rhombohedral K₂HfTeO₆ (space group #146), no spin
functional: r2SCAN
heat of formation: -2.23 eV atom⁻¹

rhombohedral Ca₃Ga(BO₃)₃ (space group #148)
functional: r2SCAN
heat of formation: -2.89 eV atom⁻¹

trigonal Ge₂As₂Te₅ (space group #164)
functional: optB86b-vdW
heat of formation: -0.04 eV atom⁻¹

rhombohedral MgHfO₃ (space group #161)
functional: r2SCAN0
heat of formation: -3.50 eV atom⁻¹